formula, symmetry, system, theory, result
rhombohedral Hf2V3Pt, "R-3m, no. 166", "point defect Zn_Pt, 1 in 4", optB88-vdW, density of states within about 0.4 eV of the Fermi level 1.004 states/eV per atom
orthorhombic Sr2Cu, "Pnma, no. 62", -, OFR2, density of states within about 0.4 eV of the Fermi level 0.876 states/eV per atom
trigonal Zr3Cr8Al, "P3m1, no. 156", -, optB88-vdW, density of states within about 0.4 eV of the Fermi level 1.043 states/eV per atom
tetragonal Hf3TaRu2, "P4/mmm, no. 123", "neutral point defect Ru_Ta, 24-atom cell", HSE06, density of states within about 0.4 eV of the Fermi level 0.476 states/eV per atom
tetragonal Fe5GaP, "P4/mmm, no. 123", "point defect Co_Fe (12-fold site), 1 in 20", PBEsol, density of states within about 0.4 eV of the Fermi level 0.868 states/eV per atom; spin polarisation near the Fermi level -63.93 %; net spin moment of the cell 38.66 μB; largest spin moment on one atom 2.379 μB
cubic HfRhNi4, "F-43m, no. 216", "point defect Ag_Rh, 1 in 4", AM05, density of states within about 0.4 eV of the Fermi level 1.200 states/eV per atom
cubic perovskite BaMoO3, Pm-3m, "Cd substituting for Mo, 1 in 8", EV93, density of states within about 0.4 eV of the Fermi level 0.380 states/eV per atom
tetragonal Zr3Ge2, "P4/mbm, no. 127", -, HSE06, density of states within about 0.4 eV of the Fermi level 0.584 states/eV per atom
TaMo3S4Te4, Pm, "neutral Mo-on-Te antisite (site 2 of 4), 24-atom cell", r²SCAN, density of states within about 0.4 eV of the Fermi level 0.159 states/eV per atom
trigonal ordered Hf1.5Ti0.5CS, "P3m1, no. 156", -, r²SCAN+SOC, density of states within about 0.4 eV of the Fermi level 0.232 states/eV per atom
tetragonal MnFePt2Ni12, "P4/mmm, no. 123", "point defect Ag_Ni (next to 2 Mn, 8 Ni and 2 Pt), 1 in 24", r²SCAN, density of states within about 0.4 eV of the Fermi level 0.902 states/eV per atom; spin polarisation near the Fermi level -64.64 %; net spin moment of the cell 32.22 μB; largest spin moment on one atom 3.772 μB
trigonal LaNi3GaB, "P-31m, no. 162", "neutral point defect Ga_B, 36-atom cell", HISS, density of states within about 0.4 eV of the Fermi level 0.433 states/eV per atom
orthorhombic Mg3ZrPt2, "Pmc21, no. 26", -, v2-sregTM, density of states within about 0.4 eV of the Fermi level 0.517 states/eV per atom
tetragonal CrPd5P, "P4/mmm, no. 123", -, HSE06, density of states within about 0.4 eV of the Fermi level 0.314 states/eV per atom; spin polarisation near the Fermi level 44.58 %; largest spin moment on one atom 3.785 μB
NbIr2Rh, P4/mmm, "neutral Ir-on-Nb antisite, 32-atom cell", HSE06, density of states within about 0.4 eV of the Fermi level 0.483 states/eV per atom
tetragonal Y3Ag2Al, "P4/mmm, no. 123", "point defect Pb_Ag, 1 in 8", PBEsol, density of states within about 0.4 eV of the Fermi level 0.773 states/eV per atom
trigonal Mo3SnS6Se2, "P3m1, no. 156", "point defect N_S (site 2 of 6), 1 in 18", r²SCAN, density of states within about 0.4 eV of the Fermi level 0.093 states/eV per atom
trigonal Ti3TaSn2, "P-3m1, no. 164", "neutral point defect V_Ta, 54-atom cell", TASK, density of states within about 0.4 eV of the Fermi level 0.688 states/eV per atom
Ti6PdSb, Pm-3, -, PBEsol, density of states within about 0.4 eV of the Fermi level 1.140 states/eV per atom
triclinic PtTeS4, "P-1, no. 2", -, rVV10, density of states within about 0.4 eV of the Fermi level 0.268 states/eV per atom; shear modulus (Hill average) 18.00 GPa; Young's modulus (Hill average) 46.03 GPa; Poisson's ratio (Hill average) 0.279
NbPt3, P21/m, "Cd substituting for Nb (site 2 of 2), 1 in 8", r²SCAN+SOC, density of states within about 0.4 eV of the Fermi level 0.559 states/eV per atom
hexagonal HfCu2, "P6/mmm, no. 191", -, vdW-DF2, density of states within about 0.4 eV of the Fermi level 0.541 states/eV per atom
rhombohedral MnFeBr4, "R-3m, no. 166", "neutral point defect V_Fe, 24-atom cell", r²SCAN+rVV10, density of states within about 0.4 eV of the Fermi level 0.325 states/eV per atom; spin polarisation near the Fermi level -19.32 %; net spin moment of the cell 33.99 μB; largest spin moment on one atom 4.597 μB
Nb2Mo3N5, P-6m2, -, r²SCAN+SOC, density of states within about 0.4 eV of the Fermi level 0.436 states/eV per atom
SrMgCu2, P63/mmc, "neutral Sr vacancy, 32-atom cell", HSE06, density of states within about 0.4 eV of the Fermi level 0.402 states/eV per atom
A15 Nb3Si, -, "point defect Cr_Si, 1 in 8", MGGAC, density of states within about 0.4 eV of the Fermi level 0.929 states/eV per atom
tetragonal Hf4ZrN4, "I4/m, no. 87", -, r²SCAN, density of states within about 0.4 eV of the Fermi level 0.367 states/eV per atom
L12 TaRh3, -, -, PBEsol, density of states within about 0.4 eV of the Fermi level 0.584 states/eV per atom
tetragonal Ba2Ag4Zn3Ga, "P-4m2, no. 115", "neutral point defect V_Ag (site 1 of 3), 30-atom cell", HSE06, density of states within about 0.4 eV of the Fermi level 0.463 states/eV per atom
WRh3, P63/mmc, -, LDA, density of states within about 0.4 eV of the Fermi level 0.717 states/eV per atom
orthorhombic MnSn2SbO8, "Cmmm, no. 65", -, PBEsol+U, density of states within about 0.4 eV of the Fermi level 0.035 states/eV per atom; spin polarisation near the Fermi level 99.50 %; largest spin moment on one atom 3.856 μB
CaYAgIn, F-43m, "Ge substituting for In, 1 in 8", r²SCAN+rVV10, density of states within about 0.4 eV of the Fermi level 0.451 states/eV per atom